Computed values

[PBE] ordered Al₀.₇₅In₀.₂₅N (P3m1) (remark: doubtful: the cell and its end members may not have kept one structure): ΔE_mix vs. P63mc AlN and P63mc InN = 89.52 meV atom⁻¹
[r2SCAN+D3(BJ)] ordered Al₀.₅In₀.₅N (P3m1) (remark: doubtful: it includes the strain energy of another functional's geometry): ΔE_mix vs. P63mc AlN and P63mc InN = 124.6 meV atom⁻¹